Simulation summary

tetragonal ZrHfCaBaO₆ (I4̄, #82), -1% biaxial strain in the (100) plane
functional: PBE0@PBE
calculated direct gap E_g,dir: 6.404 eV

4H-SiC (P6₃mc, #186), at 7.5 GPa
functional: HSE06@PBE
calculated direct gap E_g,dir: 4.440 eV
measured: SiC (3C, F-43m) at ambient pressure: smallest direct gap 6.0 eV (298 K)